DFT results

With r²SCAN+rVV10, we obtain for P63/mmc Zr3Al3C5(0001) on Cmcm CaAg(010), fit 4 a work per unit area to separate the interface into two free surfaces of 1.76 J/m^2, a shortest distance across the interface of 2.44 Å and a contact potential difference Φ(film) − Φ(substrate) of 1.81 eV.
Calculations on C2/c ZnSiO3(100) on P312 SrGeTeO6(11-20), fit 2 with r²SCAN+rVV10 yield a work per unit area to separate the interface into two free surfaces of 1.15 J/m^2, a shortest distance across the interface of 1.95 Å and an interfacial dipole energy of -0.725 eV.
With r²SCAN+rVV10, we obtain for TbMg(100) [Pm$\bar{3}$m] on a TaN(100) [Fm$\bar{3}$m] substrate a work per unit area to separate the interface into two free surfaces of 2.43 J/m^2, a shortest distance across the interface of 2.24 Å and a contact potential difference Φ(film) − Φ(substrate) of -0.157 eV.
With r²SCAN+rVV10, we obtain for P21/m HfSe3(001) on F-43m CdTe(110) a work per unit area to separate the interface into two free surfaces of 0.214 J/m^2, a shortest distance across the interface of 3.79 Å and an interfacial dipole energy of -0.122 eV.
With r²SCAN+rVV10, we obtain for P63/mmc Sm(0001) on P63/mmc MoS2(0001) (remark: this method failed a lab check: work of separation) a work per unit area to separate the interface into two free surfaces of 1.65 J/m^2.
Calculations on the Cu(111)–Ti$_{2}$N(110) interface with r²SCAN+rVV10 yield a reversible work per unit area to separate the interface into two free surfaces of 3.03 J/m^2, a min(W$_{sep}$, 2γ_metal) of 3.03 J/m^2, a wetting angle θ of 50.5 deg and an interfacial distance of 1.68 Å.
With r²SCAN+rVV10, we obtain for Cu$_{2}$CdGeTe$_{4}$(001) [I$\bar{4}$2m] on a Ba$_{3}$In$_{2}$O$_{6}$(001) [I4/mmm] substrate a work per unit area to separate the interface into two free surfaces of 0.735 J/m^2, a shortest distance across the interface of 1.93 Å and an interfacial dipole energy of 1.52 eV.
With r²SCAN+rVV10, we obtain for SiC(110) [F$\bar{4}$3m] on a ZrO$_{2}$(100) [P4$_{2}$/nmc] substrate a work per unit area to separate the interface into two free surfaces of 2.27 J/m^2, a shortest distance across the interface of 1.64 Å and an interfacial dipole energy of 1.86 eV.
Calculations on GaF$_{3}$(01$\bar{1}$2) [R$\bar{3}$c] on an InTaO$_{4}$(010) [P2/c] substrate with r²SCAN+rVV10 yield a work per unit area to separate the interface into two free surfaces of 1.12 J/m^2, a shortest distance across the interface of 1.96 Å and an interfacial dipole energy of 2.64 eV.
Calculations on RhF$_{3}$(01$\bar{1}$2) [R$\bar{3}$c] on an InBO$_{3}$(10$\bar{1}$1) [R$\bar{3}$c] substrate with r²SCAN+rVV10 yield a work per unit area to separate the interface into two free surfaces of 1.34 J/m^2, a shortest distance across the interface of 1.97 Å and an interfacial dipole energy of 1.63 eV.
Calculations on MgWO$_{4}$(010) [P2/c] on a PbSe(100) [Fm$\bar{3}$m] substrate with r²SCAN+rVV10 yield a work per unit area to separate the interface into two free surfaces of 0.376 J/m^2, a shortest distance across the interface of 2.83 Å and an interfacial dipole energy of -0.0465 eV.
With r²SCAN+rVV10, we obtain for P-3m1 PtSe2(0001) on I4/m Nb21S8(110) a work per unit area to separate the interface into two free surfaces of 2.92 J/m^2, a shortest distance across the interface of 2.45 Å and a contact potential difference Φ(film) − Φ(substrate) of 1.30 eV.
Calculations on Fm-3m Pt(111) on R-3c TeO3(0001) with r²SCAN+rVV10 (remark: this method failed a lab check: work of separation) yield a work per unit area to separate the interface into two free surfaces of 2.40 J/m^2.
With r²SCAN+rVV10, we obtain for ThSe(100) [Fm$\bar{3}$m] on a ZrN(100) [Fm$\bar{3}$m] substrate a work per unit area to separate the interface into two free surfaces of 0.980 J/m^2, a shortest distance across the interface of 2.83 Å and a contact potential difference Φ(film) − Φ(substrate) of 0.677 eV.
With r²SCAN+rVV10, we obtain for Li$_{2}$Se(111) [Fm$\bar{3}$m] on a SrMg$_{2}$Bi$_{2}$(0001) [P$\bar{3}$m1] substrate a work per unit area to separate the interface into two free surfaces of 0.441 J/m^2, a shortest distance across the interface of 2.83 Å and an interfacial dipole energy of -1.39 eV.
Calculations on Na(100) [Im$\bar{3}$m] on a Na$_{3}$P(0001) [P6$_{3}$/mmc] substrate with r²SCAN+rVV10 (remark: this method failed a lab check: work of separation) yield a work per unit area to separate the interface into two free surfaces of 0.428 J/m^2.
With r²SCAN+rVV10, we obtain for Bi$_{2}$OS$_{2}$(001) [P4/nmm] on a CuInSe$_{2}$(110) [I$\bar{4}$2d] substrate a work per unit area to separate the interface into two free surfaces of 0.441 J/m^2, a shortest distance across the interface of 2.32 Å and an interfacial dipole energy of -0.539 eV.
Calculations on HfS$_{2}$(0001) [P$\bar{3}$m1] on a KBr(100) [Fm$\bar{3}$m] substrate with r²SCAN+rVV10 yield a work per unit area to separate the interface into two free surfaces of 0.216 J/m^2, a shortest distance across the interface of 3.59 Å and an interfacial dipole energy of 0.130 eV.
Calculations on I41md TaP(101) on Pnma YScO3(001) with r²SCAN+rVV10 (remark: this method failed a lab check: work of separation) yield a work per unit area to separate the interface into two free surfaces of 2.44 J/m^2.
Calculations on P42/mnm RuO2(100) on P63/mmc Zr2N2S(0001) with r²SCAN+rVV10 (remark: this method failed a lab check: work of separation) yield a work per unit area to separate the interface into two free surfaces of 1.85 J/m^2.
Calculations on Nb$_{3}$B$_{2}$(100) [P4/mbm] on a La$_{2}$SiO$_{5}$(100) [P2$_{1}$/c] substrate, coincidence cell 2 with r²SCAN+rVV10 (remark: this method failed a lab check: work of separation) yield a work per unit area to separate the interface into two free surfaces of 1.56 J/m^2.
With r²SCAN+rVV10, we obtain for Sb$_{2}$Te(0001) [P$\bar{3}$m1] on a W(110) [Im$\bar{3}$m] substrate a work per unit area to separate the interface into two free surfaces of 1.87 J/m^2, a shortest distance across the interface of 2.64 Å and a contact potential difference Φ(film) − Φ(substrate) of -0.393 eV.
Calculations on Im-3m Li(110) on P-31c Ti3O(0001), fit 2 with r²SCAN+rVV10 yield a work per unit area to separate the interface into two free surfaces of 2.10 J/m^2, a shortest distance across the interface of 1.94 Å and a contact potential difference Φ(film) − Φ(substrate) of -1.28 eV.
Calculations on MgSe(100) [Fm$\bar{3}$m] on a DyNiSb(100) [F$\bar{4}$3m] substrate with r²SCAN+rVV10 yield a work per unit area to separate the interface into two free surfaces of 1.18 J/m^2, a shortest distance across the interface of 2.48 Å and an interfacial dipole energy of -0.551 eV.
Calculations on ScAl$_{3}$(100) [Pm$\bar{3}$m] on a Cu$_{2}$GeTe$_{3}$(010) [Imm2] substrate with r²SCAN+rVV10 yield a work per unit area to separate the interface into two free surfaces of 1.36 J/m^2, a shortest distance across the interface of 2.44 Å and a contact potential difference Φ(film) − Φ(substrate) of -0.172 eV.
Calculations on TiCoSb(110) [F$\bar{4}$3m] on a LaLuO$_{3}$(100) [Pnma] substrate with r²SCAN+rVV10 yield a work per unit area to separate the interface into two free surfaces of 2.20 J/m^2, a shortest distance across the interface of 1.89 Å and an interfacial dipole energy of 1.34 eV.
Calculations on ScF$_{3}$(110) [Pm$\bar{3}$m] on a Si(110) [Fd$\bar{3}$m] substrate, coincidence cell 2 with r²SCAN+rVV10 yield a work per unit area to separate the interface into two free surfaces of 1.30 J/m^2, a shortest distance across the interface of 1.73 Å and an interfacial dipole energy of -0.0812 eV.
With r²SCAN+rVV10, we obtain for InTe(100) [Fm$\bar{3}$m] on a Sr$_{3}$Ti$_{2}$O$_{7}$(001) [I4/mmm] substrate (remark: this method failed a lab check: work of separation) a work per unit area to separate the interface into two free surfaces of 0.583 J/m^2.
Calculations on W(100) [Pm$\bar{3}$n] on a Nb$_{3}$Pt(100) [Pm$\bar{3}$n] substrate with r²SCAN+rVV10 yield a work per unit area to separate the interface into two free surfaces of 6.74 J/m^2, a shortest distance across the interface of 2.52 Å and a contact potential difference Φ(film) − Φ(substrate) of 1.11 eV.
With r²SCAN+rVV10, we obtain for WSe$_{2}$(0001) [P6$_{3}$/mmc] on a BaCu$_{2}$O$_{2}$(100) [I4$_{1}$/amd] substrate a work per unit area to separate the interface into two free surfaces of 0.525 J/m^2, a shortest distance across the interface of 2.45 Å and an interfacial dipole energy of 0.376 eV.
With r²SCAN+rVV10, we obtain for Sr$_{2}$Ge(001) [Pnma] on a Cu$_{2}$HgGeS$_{4}$(110) [I$\bar{4}$2m] substrate a work per unit area to separate the interface into two free surfaces of 1.72 J/m^2, a shortest distance across the interface of 2.40 Å and an interfacial dipole energy of -3.06 eV.
Calculations on LaZn(110) [Pm$\bar{3}$m] on a SiC(110) [F$\bar{4}$3m] substrate with r²SCAN+rVV10 (remark: this method failed a lab check: work of separation) yield a work per unit area to separate the interface into two free surfaces of 2.85 J/m^2.